First-principles data

- CaMg2As2 [P-3m1]: HSE06 calculated Eg^dir 2.46 eV, calculated band gap with SOC 1.83 eV
- cubic Ba2 Ca1 O6 Se1 [No. 225]: HSE06 calculated Eg^dir 4.26 eV